Computed values

Q: What does GGA-PBEsol give for FeCoPtPd (Pmmm) (remark: doubtful)?
A: The magnetocrystalline anisotropy energy (MAE, easy axis positive) is 0.366 meV atom⁻¹ and the uniaxial magnetocrystalline anisotropy constant K_u (positive for easy axis) is 4.493 MJ/m³.

Q: What does GGA-PBEsol give for Pt3Ni4Cu (I4/mmm) (pressurized to 5 GPa) (remark: doubtful)?
A: The magnetocrystalline anisotropy energy (MAE, easy axis positive) is 0.555 meV atom⁻¹ and the uniaxial magnetocrystalline anisotropy constant K_u (positive for easy axis) is 7.322 MJ/m³.

Q: What does DFT-LDA give for CrFeIr2 (Pmmm)?
A: The magnetocrystalline anisotropy energy (MAE, easy axis positive) is -0.168 meV atom⁻¹, the uniaxial magnetocrystalline anisotropy constant K_u (positive for easy axis) is -2.189 MJ/m³, the M_orb for the most magnetic atomic species is 0.077 μ_B, the Poisson's ratio (Voigt–Reuss–Hill average) is 0.238, the v_L (polycrystal) is 5.868 km/s and the v_t (polycrystal) is 3.439 km/s.

Task: estimate the GGA-PBEsol result for FeCo3 (P4/mmm) (on the lattice of FeRu3) (remark: doubtful).
Answer: magnetocrystalline anisotropy energy (MAE, easy axis positive) -0.081 meV atom⁻¹

Task: estimate the DFT-LDA result for FeCu2Ga (P4/mmm) (constrained to the FeNi2Ga lattice) (remark: doubtful).
Answer: magnetocrystalline anisotropy energy (MAE, easy axis positive) -0.059 meV atom⁻¹ and uniaxial magnetocrystalline anisotropy constant K_u (positive for easy axis) -0.862 MJ/m³

Task: estimate the GGA-PBEsol result for Fe6IrPdAl8 (I4/mmm) (remark: doubtful).
Answer: magnetocrystalline anisotropy energy (MAE, easy axis positive) -0.029 meV atom⁻¹ and uniaxial magnetocrystalline anisotropy constant K_u (positive for easy axis) -0.382 MJ/m³

Task: estimate the GGA-PBEsol result for Co4PdFe (Pmm2) (remark: doubtful).
Answer: magnetocrystalline anisotropy energy (MAE, easy axis positive) 0.006 meV atom⁻¹ and uniaxial magnetocrystalline anisotropy constant K_u (positive for easy axis) 0.091 MJ/m³

Q: What does GGA-PBEsol give for CoPt4Zn (P4/mmm) (remark: doubtful)?
A: The magnetocrystalline anisotropy energy (MAE, easy axis positive) is -0.029 meV atom⁻¹ and the uniaxial magnetocrystalline anisotropy constant K_u (positive for easy axis) is -0.334 MJ/m³.